We ran DFT-HSE06 on a (10-10) slab of Cu1 Ga1 Mn1 [P-62m, No. 189] (slab thickness = 14.1 Å) and found that its net magnetization is 1.39 μ_B/atom.
We ran DFT-HSE06 on a (10-10) slab of Mn2 O6 Ti1 [P-31m, No. 162] (slab thickness = 4.1 Å) (remark: not the ground state; doubtful: so small a gap may close between the k-points) and found that its theoretical energy band gap is 0.03 eV.
When a neutral Au vacancy (site 2 of 2) in Sr2Au3Bi [Fmmm] (36-atom cell) is calculated with DFT-r2SCAN, the mean outward relaxation of the nearest neighbours around the defect is -0.055 Å and the displacement d_max of the most displaced host atom is 0.101 Å.
We ran DFT-r2SCAN on a (11-20) slab of C1 Ge5 Si4 [R3m, No. 160] (slab thickness = 5.7 Å) and found that its theoretical energy band gap is 0.00 eV.
When Cl9 Cs4 In2 Se1 [Cm, No. 8] (large pair separation) is calculated with DFT-HSE06, the theoretical HOMO-LUMO energy gap ΔE_HL is 1.576 eV, the total spin moment per cell is 2 Bohr magnetons and the maximum local spin moment is 0.647 Bohr magnetons.
We ran r2SCAN+SOC on a tantalum dopant on a scandium site (TaSc) in Pt2 Rh1 Sc1 [P4/mmm, No. 123] (1 out of 8) (remark: doubtful: it includes the strain energy of another functional's geometry) and found that its ΔE_sub is 0.42 eV.
When Cu1 In1 S1 Se1 [Cc, No. 9] is calculated with PET-OMat-S (machine-learned potential), the E_f is -0.46 eV/atom.
When B1 In3 N1 P3 [Cm, No. 8] is calculated with MACE-MPA-0 (machine-learned potential), the bulk modulus K is 66 GPa.